Calculated properties

Task: estimate the r2SCAN+rVV10 result for a surface Al atom (bonded to 3 O, and to Cl of the adsorbate; 0.3 Å above the adsorbate-free surface's top heavy atom; one of 3 alike) beside reacted WCl6 (split into Cl5OW (with O from the slab, on Al) and Cl (on Al)) on clean α-Al2O3(0001) (adsorbed at an areal density of 0.73/nm²) (remark: other products may be lower).
Answer: shortest Al-O bond distance 1.72 Å, maximum bond distance r_max(Al–O) 1.73 Å and Al–Cl bond length to the adsorbate 2.29 Å